First-principles data

When Y6GeAs2Te3 [C2/m, monoclinic] is calculated with r2SCAN+rVV10, the states at the Fermi level is 0.33 per eV per atom.
When Mg6ZnBi [Amm2] is calculated with r2SCAN, the states at the Fermi level is 0.35 per eV per atom.
When scandium palladium silicide (Sc4Pd7Si2) [Pbam, orthorhombic] is calculated with r2SCAN, the states at the Fermi level is 0.44 per eV per atom.
When scandium ruthenium gallium carbide (Sc2RuGaC) [P4/mmm, tetragonal] is calculated with r2SCAN, the states at the Fermi level is 0.48 per eV per atom.